Simulation summary

DFT (r2SCAN) gives MnNi4Au (F-43m) a Mn 3d contribution to N(E_F) in states per eV per Mn atom of 0.43, a Ni 3d contribution to N(E_F) in states per eV per Ni atom of 1.00 and an Au 5d contribution to N(E_F) in states per eV per Au atom of 0.11.
DFT (r2SCAN) predicts that Sr2RhIrGa4 (Amm2) has a Sr 4d contribution to N(E_F) in states per eV per Sr atom of 0.35, a Rh 4d contribution to N(E_F) in states per eV per Rh atom of 0.47, an Ir 5d contribution to N(E_F) in states per eV per Ir atom of 0.52, a Ga 4s contribution to N(E_F) in states per eV per Ga atom of 0.052 and a Ga 4p contribution to N(E_F) in states per eV per Ga atom of 0.41.
DFT (r2SCAN) predicts that CuAgAu (C2/m) has a Cu 3d contribution to N(E_F) in states per eV per Cu atom of 0.089, an Ag 4d contribution to N(E_F) in states per eV per Ag atom of 0.040 and an Au 5d contribution to N(E_F) in states per eV per Au atom of 0.073.
DFT (r2SCAN) predicts that Y6Ge2As3Se (C2/m) has an Y 4d contribution to N(E_F) in states per eV per Y atom of 0.25, a Ge 4s contribution to N(E_F) in states per eV per Ge atom of 0.003, a Ge 4p contribution to N(E_F) in states per eV per Ge atom of 0.73, an As 4s contribution to N(E_F) in states per eV per As atom of 0.002, an As 4p contribution to N(E_F) in states per eV per As atom of 0.15 and a Se 4p contribution to N(E_F) in states per eV per Se atom of 0.054.
DFT (r2SCAN) gives LaRh2GaSb (P4/nmm) a La 5d contribution to N(E_F) in states per eV per La atom of 1.03, a La 4f contribution to N(E_F) in states per eV per La atom of 0.11, a Rh 4d contribution to N(E_F) in states per eV per Rh atom of 0.80, a Ga 4s contribution to N(E_F) in states per eV per Ga atom of 0.039, a Ga 4p contribution to N(E_F) in states per eV per Ga atom of 0.84 and a Sb 5s contribution to N(E_F) in states per eV per Sb atom of 0.027.
DFT (r2SCAN) predicts that LaInAl (Pnma) has a La 5d contribution to N(E_F) in states per eV per La atom of 0.78, a La 4f contribution to N(E_F) in states per eV per La atom of 0.064, an In 5s contribution to N(E_F) in states per eV per In atom of 0.034, an In 5p contribution to N(E_F) in states per eV per In atom of 0.21 and an Al 3p contribution to N(E_F) in states per eV per Al atom of 0.20.
DFT (r2SCAN) gives Sc2NiOs3 (R-3m) a Sc 3d contribution to N(E_F) in states per eV per Sc atom of 0.37, a Ni 3d contribution to N(E_F) in states per eV per Ni atom of 0.29 and an Os 5d contribution to N(E_F) in states per eV per Os atom of 0.53.
DFT (r2SCAN) predicts that Cs2Na2BaF7 (C2/m) has a Ba 5d contribution to N(E_F) in states per eV per Ba atom of 0.003 and a F 2p contribution to N(E_F) in states per eV per F atom of 0.73.
DFT (r2SCAN) predicts that MnFeNi4 (C2/m) has a Mn 3d contribution to N(E_F) in states per eV per Mn atom of 0.30, a Fe 3d contribution to N(E_F) in states per eV per Fe atom of 0.36 and a Ni 3d contribution to N(E_F) in states per eV per Ni atom of 0.56.
DFT (r2SCAN) predicts that La2MnNi3As4 (P-4m2) has a La 5d contribution to N(E_F) in states per eV per La atom of 0.23, a La 4f contribution to N(E_F) in states per eV per La atom of 0.075, a Mn 3d contribution to N(E_F) in states per eV per Mn atom of 0.41, a Ni 3d contribution to N(E_F) in states per eV per Ni atom of 0.52, an As 4s contribution to N(E_F) in states per eV per As atom of 0.033 and an As 4p contribution to N(E_F) in states per eV per As atom of 0.23.
DFT (r2SCAN) predicts that Sr2PdCu4Ge3 (P-4m2) has a Sr 4d contribution to N(E_F) in states per eV per Sr atom of 0.35, a Pd 4d contribution to N(E_F) in states per eV per Pd atom of 0.29, a Cu 3d contribution to N(E_F) in states per eV per Cu atom of 0.15, a Ge 4s contribution to N(E_F) in states per eV per Ge atom of 0.028 and a Ge 4p contribution to N(E_F) in states per eV per Ge atom of 0.62.
DFT (r2SCAN) predicts that Sr4ZnIn3 (P4/mmm) has a Sr 4d contribution to N(E_F) in states per eV per Sr atom of 0.47, a Zn 3d contribution to N(E_F) in states per eV per Zn atom of 0.005, an In 5s contribution to N(E_F) in states per eV per In atom of 0.044 and an In 5p contribution to N(E_F) in states per eV per In atom of 0.65.
DFT (r2SCAN) predicts that Hf4Rh3Zn (I4/mmm) has a Hf 5d contribution to N(E_F) in states per eV per Hf atom of 0.60, a Rh 4d contribution to N(E_F) in states per eV per Rh atom of 0.42 and a Zn 3d contribution to N(E_F) in states per eV per Zn atom of 0.006.
DFT (r2SCAN) predicts that Y4SnC2S (P-6m2) has an Y 4d contribution to N(E_F) in states per eV per Y atom of 0.21, a Sn 5s contribution to N(E_F) in states per eV per Sn atom of 0.026, a Sn 5p contribution to N(E_F) in states per eV per Sn atom of 0.35, a C 2p contribution to N(E_F) in states per eV per C atom of 0.014 and a S 3p contribution to N(E_F) in states per eV per S atom of 0.010.
DFT (r2SCAN) gives La2RuIr3As4 (P-4m2) a La 5d contribution to N(E_F) in states per eV per La atom of 0.50, a La 4f contribution to N(E_F) in states per eV per La atom of 0.087, a Ru 4d contribution to N(E_F) in states per eV per Ru atom of 0.60, an Ir 5d contribution to N(E_F) in states per eV per Ir atom of 0.31, an As 4s contribution to N(E_F) in states per eV per As atom of 0.032 and an As 4p contribution to N(E_F) in states per eV per As atom of 0.21.
DFT (r2SCAN) predicts that CaPt2Ga5 (Immm) has a Ca 3d contribution to N(E_F) in states per eV per Ca atom of 0.17, a Pt 5d contribution to N(E_F) in states per eV per Pt atom of 0.17, a Ga 4s contribution to N(E_F) in states per eV per Ga atom of 0.041 and a Ga 4p contribution to N(E_F) in states per eV per Ga atom of 0.22.